Calculated properties

MgZnO2 (I41/amd); r2SCAN meta-GGA; enthalpy of formation: -2.26 eV/atom
ZnGeF6 (R-3); HSE06 hybrid DFT; calculated E_g^dir: 7.37 eV; bandgap calculated with spin–orbit coupling (SOC): 7.31 eV
RbGd2H2S2 (P63/mmc); r2SCAN meta-GGA; enthalpy of formation: -1.50 eV/atom
Ta4Zn2C3 (P-3m1); r2SCAN meta-GGA; calculated band-gap energy: 0.00 eV
CmC2 (Cmcm); r2SCAN meta-GGA; volume: 13.0 Å^3/atom
ScOs3Be2Al6 (P6/mmm), (20-21) surface; r2SCAN meta-GGA; workfunction: 4.44 eV
CsGe2Ta8Te8 (P422); r²SCAN+rVV10; net magnetization: 0.00 μ_B/atom
Sc2Ti2N3 (C2/m); r2SCAN meta-GGA; enthalpy of formation: -1.78 eV/atom
Ta2Si (I4/mcm), (332) surface; r2SCAN meta-GGA; workfunction: 4.31 eV
RbCuHfS3 (Cmcm); r2SCAN meta-GGA; mass density: 5.23 g/cm^3; formation energy with respect to competing phases: -97 meV per atom; atomization energy per atom: 4.79 eV/atom
Lu3YN4 (P63/mmc); r2SCAN meta-GGA; mass density: 8.71 g/cm^3; formation energy with respect to competing phases: 118 meV per atom; atomization energy per atom: 6.46 eV/atom
GaAsSe (R-3m), H at an interstitial site; r²SCAN+rVV10, against HSE06's band edges; donor depth below E_c: 0.78 eV; acceptor ionization energy: 0.18 eV; deepest defect level measured from the nearest band edge: 0.18 eV; defect formation energy of interstitial hydrogen in the +1 charge state for E_F at the top of the valence band: 1.48 eV
CuTiVS4 (Pmma); r2SCAN meta-GGA (remark: the magnetic order is undecided); net magnetization: 0.28 μ_B/atom
BaSnSi5N8 (Pmn21); HSE06 hybrid DFT; net magnetization: 0.00 μ_B/atom
CuGaO2 (Pna21), (100) surface; r²SCAN+rVV10; workfunction: 4.88 eV
Nb3V2Ge3C (P63/mcm); r²SCAN+rVV10; shear modulus: 120 GPa; Young's modulus: 293 GPa